Task: estimate the r²SCAN-D4//ωB97X-D3(BJ) result for the gas-phase dissociative ionization e⁻ + Y(OH)(OEt)2 → Y(OEt)2⁺ + OH + 2 e⁻ (remark: not checked against measurements).
Answer: reaction threshold energy from thermochemistry at 0 K 10.43 eV

Q: What does r²SCAN with semicore states give for an O atom (bonded to 3 In and 1 Zn at 2.08 to 2.27 Å) in amorphous In-Zn-O with In:Zn = 2:1 (undefected host, quenched structure no. 5) (remark: such values missed their lab check; a learned potential made the glass)?
A: The ¹⁷O quadrupole coupling constant (C_Q) is 1.81 MHz.

Task: estimate the DD-RSH-CAM result for a Cl interstitial defect in ordered ZnSe0.25S0.75 in P-43m (ordered alloy) (remark: a lower state may be missing; the guest may have taken a host atom's site; a further charge may be stable; this method missed its lab check).
Answer: most positive thermodynamically stable charge state 1 e

Task: estimate the rev-vdW-DF2 result for the band of the Si-O stretch of OH bonded to Si (mixed with the bend of OH bonded to Si; motion of the slab's own bonds; 7 modes per cell) at the reacting site after the step O-MoOCl3* + NH3 → O-MoOCl2(NH2)* + HCl (earlier: MoOCl4 binds at O-H and loses Cl as HCl) on α-cristobalite SiO2(101) surface with 4.9 single silanol groups per nm² (A_cell = 1.6 nm²) (remark: the product may have lower forms).
Answer: d_avg of the bonds involved in the stretching mode 1.643 Å

Task: estimate the LAK on r²SCAN geometries result for an O atom (bonded to 2 In and 2 Zn; 3.95 Å from the defect) at an O vacancy (charge +2; the missing O was bonded to 3 In; nearest metals In at 2.1 Å, In at 2.3 Å, In at 2.4 Å, In at 3.0 Å and In at 3.2 Å) in amorphous oxide with a metal composition of In:Ga:Zn = 5:1:6 (remark: such values missed their lab check; a learned potential made the glass).
Answer: ¹⁷O quadrupole coupling constant (C_Q) 5.67 MHz

Q: What does HSE06 on r²SCAN geometries give for a Zn atom (neighbours O at 1.95, 1.95 and 2.03 Å; H at 1.66 Å; nearest metal Ga at 2.90 Å; 1.66 Å from the defect) at an O vacancy holding two H (charge 0; as two H on metals; the missing O was bonded to 1 In and 2 Zn; nearest metals Zn at 2.0 Å, In at 2.0 Å, Zn at 2.3 Å, In at 3.2 Å and Ga at 3.5 Å) in amorphous oxide with a metal composition of In:Ga:Zn = 3:1:2 (remark: such values missed their lab check; a learned potential made the glass)?
A: The C_Q(⁶⁷Zn) is 11.0 MHz and the EFG tensor asymmetry is 0.70.

Task: estimate the PBE0-D3(BJ)//ωB97X-D3(BJ) result for Ni(tmeda)Cl2 + NH2 → Ni(CH3N(CH3)CH2CHN(CH3)CH3)Cl2 + NH3 in the gas phase (tmeda: tetramethylethylenediamine) (remark: the same calculation in ωB97M-V missed its lab check on activation energies; spin-contaminated).
Answer: ΔH‡(298 K) relative to separated reactants on the doublet surface 74.5 kJ/mol

Q: What does binary-encounter-Bethe (BEB) theory on G0W0 levels//ωB97X-D3(BJ) give for gaseous WCl5(NH2) (name: amidopentachlorotungsten) (remark: not checked against measurements)?
A: The peak electron-impact TICS is 25.1 Å² and the electron ionization (EI) cross-section peak energy is 69 eV.

Q: What does harmonic transition-state theory on r²SCAN+rVV10//rev-vdW-DF2 give for bond scission in SiH2CH3* to give CH3* and SiH2* on NiSi(010) with a mixed Ni–Si termination (axis convention b < a < c) (remark: the same calculation in rev-vdW-DF2 missed its lab check on barriers)?
A: The log10 of the reverse rate coefficient in s⁻¹ per surface site at 300 °C, for unit coverages of the reacting species is 0.7.

Q: What does LAK on r²SCAN geometries give for a Ga atom (bonded to 4 O; 2.40 Å from the defect) at interstitial H (charge +1; as a hydroxyl; nearest metals Ga at 2.4 Å, In at 2.6 Å, Ga at 2.7 Å, Ga at 2.9 Å and Ga at 3.0 Å) in amorphous In-Ga oxide (In:Ga = 1:5) (remark: such values missed their lab check; a learned potential made the glass)?
A: The nuclear quadrupole coupling constant C_Q of ⁷¹Ga is 15.5 MHz.

Q: What does LAK ΔSCF on r²SCAN geometries give for an O atom (neighbours Zn at 1.84 Å (which has 4 O), Zn at 1.98 Å (4 O), Zn at 1.99 Å (4 O), Zn at 2.09 Å (4 O)) in amorphous Ga-Zn oxide (Ga:Zn = 1:5) (defect-free, quenched sample 5) (remark: not checked against measurements; a learned potential made the glass)?
A: The O 1s core-level binding energy shift relative to the O average in the defect-free film is -0.14 eV.

Q: What does rev-vdW-DF2//r²SCAN+rVV10 give for the reaction CuCl2(PMe3)* + 2 H* (on O) → Cu vacancy holding 2 H + CuCl2(PMe3)(g) at a top Cu atom (originally bonded to 3 O) on clean CuO(111) (A = 1.39 nm² per surface cell) (remark: not checked against measurements; a state may be metastable; another spin state is close in energy; its electronic state is in doubt; r2SCAN+rVV10 distorts this crystal's cell)?
A: The energy change on desorption of the etch product is 2.29 eV.

Task: estimate the r²SCAN with semicore states result for a Zn atom (bonded to 4 O at 1.97 to 2.08 Å) in amorphous Ga-Zn oxide (Ga:Zn = 1:1) (defect-free, quenched sample 7) (remark: such values missed their lab check; a learned potential made the glass).
Answer: C_Q(⁶⁷Zn) 26.9 MHz

Q: What does ωB97M-V with measured sublimation enthalpies and rev-vdW-DF2's formation energy of the solid give for the reaction 5 Mo((CH3)3CN)2(N(CH3)2)2(g) + 3 SiH4(g) → Mo5Si3(s) + 10 CH3C(CH2)CH3(g) + 20 HCN(g) + 31 H2(g) (remark: this method missed its lab check)?
A: The reaction enthalpy ΔH at T = 298 K is 25.38 eV.

Task: estimate the HISS result for H_i in a-In-Sn-Zn-O (In:Sn:Zn = 3:1:2) (realization no. 6 of the 145-atom cell, electron chemical potential at the CBM, atomic reference ½H2) (remark: a learned potential made the glass; not checked against measurements).
Answer: formation energy at the most stable site in charge state +1 -0.97 eV and E_form at the most stable site (q = -1, hydride only for q = -1) 0.57 eV

Q: What does RPBE//rev-vdW-DF2 give for the reaction CH3CH2OH* + O* → CH3CH2O* + OH* on Mo(110) precovered with 10.7 O per nm² (lateral cell area: 1.12 nm²) (remark: the layer has a lower arrangement that the search missed; the layer rearranges into a higher form than its reference, and a lower one may exist)?
A: The barrier height from the separately adsorbed reactants is 0.92 eV, the reverse activation energy relative to the separately adsorbed products is 1.27 eV and the coverage-induced shift of the transition-state energy from its clean-surface value, both relative to the gas phase is 1.05 eV.

Task: estimate the rev-vdW-DF2 result for the band of the antisymmetric Mo-Cl stretch of Cl bonded to Mo and Ru (one mode per cell) at the reacting site after the step MoCl3* → MoCl2* + Cl* (earlier: MoCl5 dissociates at its bond to Cl, then the fragment gives Cl to the face) on bare Ru(0001) (1.0 nm² cell) (remark: other bonds also changed, which the equation doesn't show; the product may have lower forms).
Answer: d_avg of the bonds involved in the stretching mode 2.354 Å

Task: estimate the RPBE ΔSCF on r²SCAN+rVV10 geometries result for a surface Si atom (bonded to 4 Ti and Si, and to Ti of the adsorbate; level with the adsorbate-free surface's top heavy atom; one of 2 alike) beside intact adsorbed Ti(OiPr)4 on bare TiSi2 (001) substrate (C54 phase) (adsorbed at a surface density of 0.64 × 10¹⁴ per cm²) (remark: its lab check passed, but had no case like this; the thin slab distorts; the surface is metastable, as it has a lower form).
Answer: binding energy of the Si 2p3/2 photoemission line (zero at the Fermi level, calibrated using one measured line) 99.01 eV and ΔBE(Si 2p3/2) vs. the substrate peak -0.07 eV

Task: estimate the PBEsol result for a single Al adatom at an A step (with a square microfacet) of Hf(0001) (remark: the same calculation in r2SCAN+rVV10 missed its lab check on barriers).
Answer: Ed for hopping along the lower side of the step edge 0.549 eV, step-edge crossing barrier for a downward hop, referenced to the adatom at the upper edge 1.067 eV and Ea for step descent by exchange (initial state at the upper step edge) 0.357 eV

Q: What does harmonic transition-state theory on optB88-vdW//rev-vdW-DF2 give for the reaction IrCp(CO)* → Ir(Cp)* + CO* on Ir(100) (remark: the same calculation in rev-vdW-DF2 missed its lab check on barriers; an adsorbate's ring lies on the surface, and has nearly left its metal; an earlier saddle may be higher)?
A: The log10 kf(200 °C) in s⁻¹ is 7.8, the log10 kf(300 °C) in s⁻¹ is 8.5 and the log10 kf(400 °C) in s⁻¹ is 9.0.

Task: estimate the PBEsol result for a 3-atom Bi cluster on θ-TaN(0001), with a full layer of NH in the places of the next N (lowest form found, unreacted with the surface) (remark: the same calculation in r2SCAN+rVV10 missed its lab check; an idealized termination).
Answer: average binding energy per atom of the supported cluster, free-atom reference (positive = bound) 2.03 eV

Task: estimate the HISS + one-dimensional multiphonon theory with HSE06 coupling result for a Cu dopant on a Ti site in anatase titania in I4_1/amd (net magnetization 4 μB (q = +1), 3 μB (q = 0)) (remark: the same atoms are lower as another defect; a real capture probably passes through an excited state; the host also self-traps holes; such values missed their lab check badly, and real capture can be far faster).
Answer: direct multiphonon-emission cross section for valence-band hole capture at 300 K, q = 0 8.5e-15 cm²

Q: What does ωB97M-V/SMD//B3LYP-D4 give for the second transition state in the aqueous cleavage of the Si-O bond of Si(OH)2-O in the ring Si(OH)2O(SiH2O) (a cluster model of strained SiO2) by H3PO4 with H3O⁺ (3 further explicit waters, etchant at 1 mol/L, its parts already together, associative path; at this point: Si-O breaks and H transfer)?
A: The Wiberg bond index of the Si–O bond to the leaving group is 0.39, the net atomic charge of the silicon centre from intrinsic atomic orbitals is 1.89 e and the IAO charge on the leaving O is -0.92 e.

Task: estimate the PW6B95-D3(BJ)//ωB97X-D3(BJ) result for the gas-phase protolysis In(OH)2Cl + H2O → In(OH)3 + HCl.
Answer: enthalpy change from reactants to products at 298 K 86.5 kJ/mol

Q: What does rev-vdW-DF2 give for the band of the wag of SiH2 bonded to C and Si (mixed with the rock of CH3 bonded to Si; Si-C stretch of CH3 bonded to Si; one mode per cell) at the reacting site after the step SiH3CH3(g) → SiH2CH3* + H* (at the two atoms of one dimer (bare Si and bare Si)) on clean Si(001)-(2×1) surface (A_cell = 2.4 nm²) (remark: the product may have lower forms)?
A: The band position (harmonic approximation) is 649 1/cm.

Q: What does RPBE on r²SCAN geometries give for substitutional yttrium on an tantalum site in a-TaC (average over sites) (remark: not checked against measurements; a learned potential made the glass; some hops end in hardly any well; sites were chosen for an easy hop of the host's atom)?
A: The ΔE‡ for the hop into a neighboring Ta vacancy is 0.48 eV.

Task: estimate the RPBE on r²SCAN geometries result for an extra Be atom in amorphous Ru80P20 (relaxed from the largest voids, mean over sites) (remark: not checked against measurements; a learned potential made the glass).
Answer: solution energy with bulk beryllium as the reference state -0.65 eV and insertion energy at the transition state of the easiest hop, with respect to bulk Be 0.42 eV

Task: estimate the RPBE on rescaled r²SCAN geometries result for an additional F atom in a-TiN (mean over sampled cells, zero-point vibrations neglected) (remark: not checked against measurements; the glass itself settled at a site, which makes this unsure; a most stable site has a host atom moved to another place, and a lower one may have been missed; a cell of the glass isn't fully settled; a learned potential made the glass).
Answer: solution energy per atom at the most stable site relative to F2 gas -4.31 eV

Q: What does r²SCAN on r²SCAN+rVV10 geometries give for a surface C atom (bonded to 3 C, and to O of the adsorbate; 0.1 Å above the adsorbate-free surface's top heavy atom) beside reacted MeOH (split into CH3O (on C) and H (on C)) on clean diamond C(100)(2×1), symmetric-dimer reconstruction (adsorbed at a surface density of 0.99 × 10¹⁴ per cm²) (remark: other products may be lower)?
A: The Q_Bader of C (ground state) is 0.60 e and the net Bader charge of the core-ionized carbon atom, core-hole charge included is -0.41 e.

Task: estimate the r²SCAN on HSE06 geometries result for a defect pair of a Nb dopant on a Hf site and a F interstitial defect in monoclinic hafnium dioxide in P2_1/c (charge +1, spin 1/2, about C1 symmetry, nucleus: Hf with 7 O at 2.06 to 2.27 Å and 1 F at 2.23 Å, 2.2 Å from the atom with the most spin).
Answer: spin density integrated over the atom's Voronoi cell -0.003 electrons

Q: What does PBEsol on HSE06 geometries give for a Ru dopant on an Al site in α-aluminium oxide (charge 0, spin 1/2, about C3 symmetry, nucleus: O with 4 Al at 1.84 to 1.98 Å, 3.84 Å from the atom with the most spin, mean of 3 alike)?
A: The isotropic ¹⁷O hyperfine constant A_iso is -1.49 MHz, the uniaxial hyperfine constant b of the oxygen-17 nucleus (A∥ = a + 2b) is -0.51 MHz, the e²qQ/h for ¹⁷O is 2.14 MHz and the spin density integrated over the atom's Voronoi cell is 0.002 electrons.

Task: estimate the DD-PBE0 on HSE06 geometries result for a defect pair of a P dopant on a Si site and a C monovacancy in 3C-silicon carbide in F-43m (3C polytype, charge +2, spin 1/2, about C3v symmetry, nucleus: Si with 3 C at 1.84 to 1.86 Å, 3.27 Å from the atom with the most spin, mean of 3 alike).
Answer: spin density integrated over the atom's Voronoi cell 0.080 electrons